formula, functional, remark, result
ZrSiTe/GaSe monolayer, r²SCAN+rVV10 with HSE06 band edges, "this method failed a lab check: a barrier's change between two contacts, against spectra", n-SBH 1.541 eV; p-SBH 1.446 eV
Pd3Sn/Ge(111) Schottky contact, r²SCAN with HSE06 band edges, this method failed its lab check, n-SBH 0.69 eV; p-SBH -0.04 eV
a-Tm2O3/WSe2 monolayer insulator-semiconductor interface, r²SCAN with hybrid band edges, a learned potential made the glass; this method failed its lab check; 4f levels left out, "conduction band offset (CBO, Tm2O3 relative to WSe2) 2.587 eV; valence band offset (VBO, barrier for holes) 1.307 eV"
TaPd3/AlAs(110) Schottky contact, r²SCAN with HSE06 band edges, this method failed its lab check, n-SBH 0.86 eV; p-SBH 1.13 eV
Au(111)/α-In2Se3 monolayer (octahedral In down), r²SCAN+rVV10 with HSE06 band edges, "this method failed a lab check: a barrier's change between two contacts, against spectra", n-SBH -0.425 eV; p-SBH 1.963 eV
Mo3Si/In2AsP(001) Schottky contact, r²SCAN with HSE06 band edges, this method failed a lab check: a barrier's change between two contacts on one III–V crystal; this method failed a lab check: a barrier's change between two nitrides or other such compounds on Si or Ge, n-SBH -0.05 eV; p-SBH 0.81 eV
Ca2N on β-Ga2O3(001), r²SCAN with HSE06 band edges, this method failed its lab check, n-SBH -0.05 eV; p-SBH 4.24 eV
P42/mnm TaO2(100) on C2/c Ba2ZnO3(010), r²SCAN+rVV10 with HSE06 band edges, this method failed a lab check: a barrier's change between two metals on one substrate, n-SBH 3.65 eV; p-SBH 0.82 eV